CuNiAsS$_2$ (Cmc2$_1$) by r2SCAN → CIELAB lightness L* 73, a* value 3, CIELAB b* 1, CIELAB chroma C* 3
LaScMgGe2 (I-4m2) by r2SCAN → DOS(E$_F$) 0.29 per eV per atom
MnTaSe$_4$ (C2/m) by r²SCAN+rVV10 → site-resolved magnetic moment (Mn) 3.72 μ_B, site-resolved magnetic moment (Ta) 0.19 μ_B
Hf$_5$Co$_4$ (C2/m) by r2SCAN → Hf 5d partial density of states at the Fermi level per eV per Hf atom 0.68, Co 3d partial density of states at the Fermi level per eV per Co atom 0.64
Mg$_2$In$_3$Ga$_4$ (P$\bar{1}$) by r2SCAN → d$_{NN}$(Ga–Ga) 2.62 Å, NN In–Ga separation 2.79 Å, NN Mg–Ga separation 2.80 Å
PbAmF$_7$ (P2$_1$) by r2SCAN → V/N 16.8 Å³ per atom
LaAuIn$_2$ (I4/mmm) by r2SCAN → V/N 25.6 Å³ per atom
KPdCl$_2$F (P4/mmm) by r²SCAN shifted to the HSE06 gap → theoretical absorption onset energy minus bandgap 0.46 eV, direct-transition absorption onset at α = 10 × 10⁴ cm⁻¹ 2.46 eV, α$_{direct}$ at λ = 589 nm 0.00 per μm, η$_{max}$ of an ideal 0.5 μm thick solar cell (direct transitions only) 11.0 %
CsMn$_2$PuBr$_8$ (R$\bar{3}$) by HSE06 → theoretical band gap 3.13 eV
SrCaMnS$_3$ (Pnma) by r2SCAN → NN Mn–S separation 2.35 Å, NN Ca–S separation 2.95 Å, NN Sr–S separation 2.96 Å
Sc$_2$Ag$_2$C (R$\bar{3}$m) by r2SCAN → dip position in the reflection spectrum 730 nm, reflectance R(λ$_{dip}$) 47 %
PrZr2F11 (Ibam) by r2SCAN → CBM effective mass 3.10 m₀
Gd$_2$Fe$_{17}$C$_3$ (R$\bar{3}$m) by r2SCAN → Gd 5d orbital occupancy per atom 2.4, E$_F$-referenced center of mass of the occupied Gd 5d partial DOS -2.86 eV, Gd 4f orbital occupancy per atom 7.0, E$_F$-referenced center of mass of the occupied Gd 4f partial DOS -4.67 eV, Fe 3d orbital occupancy per atom 6.7, E$_F$-referenced center of mass of the occupied Fe 3d partial DOS -2.66 eV
BaMgP (P4/nmm) by r²SCAN+rVV10 → average Bader charge of Ba 0.89 e, average Bader charge of Mg 1.59 e, average Bader charge of P -2.40 e
La$_2$Ni$_2$In (P4/mbm) by r2SCAN → bulk modulus B$_0$ 67 GPa
CoNiPd (C2/m) by r2SCAN → C46 18.2 GPa